When Hf0.5Zr0.5O2:Al,Ta (6.25 and 6.25 cat%, respectively) in the monoclinic P21/c phase (Hf14Zr14Al2Ta2O64 SQS supercell, one configuration, matched to the polar phase's (001) plane at 0% biaxial strain, own lowest-energy orientation) is calculated with LDA (remark: not checked against measurements), the energy above the polar Pca2_1 film is -32.7 meV per formula unit. We ran harmonic transition-state theory on rev-vdW-DF2 on the reaction CO2* → CO* + O* on Al-terminated NiAl(100) (remark: this method missed its lab check on barriers) and found that its log10 of the forward rate coefficient in s⁻¹ at 200 °C is 6.8, its log10 of the forward rate coefficient in s⁻¹ at 300 °C is 7.9, its log10 of the forward rate coefficient in s⁻¹ at 400 °C is 8.7, its log₁₀(k_−1/s⁻¹), reverse step, per site with θ = 1 for each reacting adsorbate, T = 300 °C is 1.0 and its log10 of the fraction of gas-phase collisions with the surface that lead to reaction at 300 °C is 0.0. We ran PBEsol on r2SCAN geometries on an Ga atom occupying an Ni site in amorphous Ni50Zr50 (averaged over the different sites) (remark: not checked against measurements; a learned potential made the glass; only 2 sites gave a value; sites were chosen for an easy hop of the host's atom) and found that its binding energy to a neighboring Ni vacancy (positive = attractive) is 0.08 eV and its migration barrier into a neighboring Ni vacancy is 0.42 eV. We ran PBE0-D3(BJ)//ωB97X-D3(BJ) on the prereaction complex for the ligand exchange Hf(C2H5)F3(g) + Zn(C2H5)2(g) → Hf(C2H5)2F2(g) + Zn(C2H5)F(g) (spin-zero state) (remark: not checked against measurements) and found that its 298 K enthalpy referenced to the isolated reactants is -18.4 kJ/mol. We ran r²SCAN on a B-site vacancy (VB) in c-BN (total spin moment of 2 μB in the +1 charge state and 3 μB in the 0 charge state, with a metastable structure in the +1 charge state) (remark: may be a broken-symmetry spin state; one charge would lose its carrier to a band; this method missed its lab check) and found that its charge-state transition level (0/1+) referenced to the VBM is -0.22 eV and its charge-state transition level (0/1+) under the CBM is 5.22 eV. When MeOH adsorbed on chlorinated α-Al2O3(0001), with 5.1 terminal Cl and 5.1 bridging OH per nm² (coverage 0.73 per nm², intact) is calculated with r2SCAN+rVV10, the net QTAIM charge of the adsorbate is 0.01 e and the vacuum-level change caused by the adsorbate is -0.71 eV. We ran PBEsol on HSE06 geometries on the complex formed by a Ge-on-La substitution and a N-on-O substitution (GeLa–NO) in hexagonal La2O3 (space group P-3m1) (charge +1, spin 1/2, on the O site with 4 La at a mean 2.39 Å, about C1 symmetry, nucleus: La with 6 O at 2.33 to 2.64 Å and 1 N at 3.26 Å, 3.26 Å from the atom with the most spin) (remark: this charge is never the stable one) and found that its Voronoi spin population of the atom is -0.001 electrons. We ran ωB97M-V/C-PCM//B3LYP-D4 with no outer waters and a literature proton hydration energy on the aqueous half-reaction [VCl5(H2O)] + e⁻ ⇌ [VCl5(H2O)]⁻ (remark: the same calculation in ωB97M-V/SMD missed its lab check) and found that its standard half-cell reduction potential versus SHE is 3.04 V.